| Formula | Symmetry | Theory | Volume after relaxation with a machine-learning interatomic potential instead of DFT [Å³/atom] | Formation energy from a machine-learning potential on its own relaxed structure without DFT relaxation [eV/atom] | Machine-learned force field energy above the hull of competing phases (MLFF-optimised geometry, not optimised by DFT) [meV per atom] |
|---|---|---|---|---|---|
| Fe4Pt9Cu3 | #221 | a learned potential, on a structure that the potential relaxed and DFT didn't | 13.89 | -0.172 | 88 |